crystal & case & theory & remark & BE(As 3d5/2) relative to E$_{vac}$ of the surface prior to adsorption (single-line experimental calibration) [eV] \\
\hline
clean (110) surface of GaAs & surface As atom (bonded to 3 Ga, and to Ru of the adsorbate; 0.1 Å below the adsorbate-free surface's top heavy atom) beside intact adsorbed RuO4, θ = 0.74 nm⁻² & HSE06 ΔSCF on r²SCAN+rVV10 geometries & its lab check passed, but had no case like this; partly dissociated, with a bond stretched by over 18%; its calibration, in a metal, may not carry over; a bond of the surface opens & 46.33 \\